At the r2SCAN+U level, the (10-14) surface of Mn3Si2O(PO4)6 in R-3c shows an E_ads(H) on an anion of -3.16 eV.
At the r2SCAN+U level, the (010) surface of NaV2O4 in Pmmn (on: anion) shows an E_ads(H) on an anion of -0.08 eV.
According to r2SCAN+U, the (112) surface of CsRb2MoO5 in I4/mcm (on: anion) has an E_ads(H) on an anion of -2.71 eV.
At the r2SCAN+U level, the (110) surface of MnTi2O6 in P42/mnm (on: anion) shows an E_ads(H) on an anion of -2.65 eV.
At the r2SCAN+U level, the (010) surface of Sr3Ca2V3O13 in P21/m (on: anion) shows an E_ads(H) on an anion of -2.82 eV.
According to r2SCAN, the (10-10) surface of Sr3BiCuTi3O12 in R3c (on: anion) has an E_ads(H) on an anion of -2.26 eV.
According to r2SCAN, the (010) surface of CuIn4Nb5O20 in P-1 has an E_ads(H) on an anion of -2.68 eV.
At the r2SCAN level, the (010) surface of PbZrO4 in P2/c (on: anion) shows an E_ads(H) on an anion of -1.68 eV.
According to r2SCAN, a (201)-oriented Gd2Mo3O12 surface in P-421m has an E_ads(H) on an anion of 0.51 eV.
At the r2SCAN+U level, a (100)-oriented CrTiTaO6 surface in Cmm2 (on: anion) shows an E_ads(H) on an anion of -0.81 eV.
At the r2SCAN level, a (201)-oriented zeta-V2O5 surface in C2/m (on: anion) shows an E_ads(H) on an anion of -1.01 eV.
According to r2SCAN+U, the (100) surface of Mg6MnO8 in Fm-3m (on: anion) has an E_ads(H) on an anion of -0.88 eV.
At the r2SCAN level, a (11-20)-oriented NaCa3RuO6 surface in R-3c (on: anion) shows an E_ads(H) on an anion of -0.74 eV.
At the r2SCAN level, the (100) surface of Na2BiSbO6 in P21/c (on: anion) shows an E_ads(H) on an anion of -2.20 eV.